Simulation summary

Compound  Symmetry  Case  Method  Result
LaCuOTe  P4/nmm  -  r²SCAN with spin–orbit coupling  undoped electrical conductivity over relaxation time at 600 K 1.1e-05 ×10¹⁸ per Ω m s; undoped electrical conductivity over relaxation time at 900 K 0.0014 ×10¹⁸ per Ω m s
cesium hexafluorohafnate (Cs2HfF6)  No. 164  electron carriers  HSE06 with spin–orbit coupling  S at carrier concentration 1e+18 cm⁻³ and T = 900 K -586 uV/K; S at carrier concentration 1e+19 cm⁻³ and T = 900 K -389 uV/K; S at carrier concentration 1e+20 cm⁻³ and T = 900 K -206 uV/K; S at carrier concentration 1e+21 cm⁻³ and T = 900 K -91 uV/K